## tetragonal Zr2MnGe2 (P4/mbm)
a learned potential, on a structure that the potential relaxed and DFT didn't results
V_MLIP (MLIP-relaxed geometry, not DFT-relaxed): 17.65 A^3/atom
MLFF formation energy E_form of the MLFF-optimised structure without DFT re-optimisation: -0.677 eV/atom
MLP-predicted formation energy with respect to competing phases for a structure relaxed by the MLP only, without DFT: 60 meV per atom

## trigonal BaLaSc4Au6Ge6 (P3)
a learned potential, on a structure that the potential relaxed and DFT didn't results
V_MLIP (MLIP-relaxed geometry, not DFT-relaxed): 20.25 A^3/atom
MLFF formation energy E_form of the MLFF-optimised structure without DFT re-optimisation: -0.660 eV/atom
MLP-predicted formation energy with respect to competing phases for a structure relaxed by the MLP only, without DFT: 115 meV per atom

## orthorhombic LiLa2Ga2Ge2 (Cmcm)
a learned potential, on a structure that the potential relaxed and DFT didn't results
V_MLIP (MLIP-relaxed geometry, not DFT-relaxed): 22.01 A^3/atom
MLFF formation energy E_form of the MLFF-optimised structure without DFT re-optimisation: -0.707 eV/atom
MLP-predicted formation energy with respect to competing phases for a structure relaxed by the MLP only, without DFT: 66 meV per atom

## trigonal In16WN18 (P3)
a learned potential, on a structure that the potential relaxed and DFT didn't results
V_MLIP (MLIP-relaxed geometry, not DFT-relaxed): 15.19 A^3/atom
MLFF formation energy E_form of the MLFF-optimised structure without DFT re-optimisation: 0.065 eV/atom
MLP-predicted formation energy with respect to competing phases for a structure relaxed by the MLP only, without DFT: 125 meV per atom